DFT results

Task: estimate the GGA-PBEsol result for Sr3STe2 (P-3m1).
Answer: hole mass (harmonic mean over directions) 0.380 m_e, shear modulus (Hill average) 25.06 GPa, Young's modulus (Hill average) 62.35 GPa, elastic constant C11 70.91 GPa and elastic constant C12 21.85 GPa

Task: estimate the PBEsol+D3 result for InSiCN (P3m1).
Answer: hole mass (harmonic mean over directions) 0.530 m_e

Q: What does GGA-PBEsol give for PbSWO6 (P3) (remark: doubtful)?
A: The hole mass (harmonic mean over directions) is 2.358 m_e.

Q: What does GGA-PBEsol give for CsKH2Br4 (I422) (remark: doubtful)?
A: The hole mass (harmonic mean over directions) is 1.035 m_e.

Task: estimate the GGA-PBEsol result for Ti2Pt2InBi (I-42d).
Answer: hole mass (harmonic mean over directions) 0.736 m_e, shear modulus (Hill average) 48.18 GPa, Young's modulus (Hill average) 129.3 GPa, elastic constant C11 192.1 GPa, elastic constant C12 109.8 GPa and elastic constant C13 108.2 GPa

Q: What does PBEsol+D3 give for In4P3As (P3m1)?
A: The hole mass (harmonic mean over directions) is 0.116 m_e, the shear modulus (Hill average) is 29.75 GPa, the Young's modulus (Hill average) is 77.72 GPa, the elastic constant C11 is 109.4 GPa and the elastic constant C12 is 49.91 GPa.

Task: estimate the rev-vdW-DF2 result for KSnF3 (P21/m) (remark: doubtful).
Answer: hole mass (harmonic mean over directions) 2.534 m_e

Task: estimate the r2SCAN-L result for SrPbTi2SnO8 (Cm).
Answer: hole mass (harmonic mean over directions) 1.023 m_e

Q: What does GGA-PBEsol give for CsRbGe2F6 (Pm) (remark: doubtful)?
A: The hole mass (harmonic mean over directions) is 1.569 m_e.

Q: What does WC give for TlPO4 (I-4) (remark: doubtful)?
A: The hole mass (harmonic mean over directions) is 3.836 m_e.

Q: What does HLE16 give for Pb5S2Se2Te (R3m)?
A: The hole mass (harmonic mean over directions) is 0.262 m_e.

Task: estimate the r²SCAN result for InGaS2 (P3m1).
Answer: hole mass (harmonic mean over directions) 0.407 m_e

Task: estimate the MS0 result for BaRaZrSnO6 (F-43m) (remark: doubtful).
Answer: hole mass (harmonic mean over directions) 1.269 m_e

Task: estimate the GGA-PBEsol result for Cs2AcLaSe2S2 (P2/m).
Answer: hole mass (harmonic mean over directions) 0.602 m_e, shear modulus (Hill average) 19.26 GPa, Young's modulus (Hill average) 48.91 GPa, highest zone-centre vibration of the computed cell 216.3 cm⁻¹, energy of mixing from Cs2AcLaS4 and Cs2AcLaSe4 in the P2/m structure 12.61 meV/atom and Poisson's ratio (Hill average) 0.270

Task: estimate the GGA-PBEsol result for In2SSe2 (C2/m).
Answer: hole mass (harmonic mean over directions) 0.612 m_e, shear modulus (Hill average) 24.50 GPa, Young's modulus (Hill average) 60.72 GPa, Poisson's ratio (Hill average) 0.239 and longitudinal speed of sound in a polycrystal 3.582 km/s

Task: estimate the MN15-L result for BaPbS2 (Pm).
Answer: hole mass (harmonic mean over directions) 0.513 m_e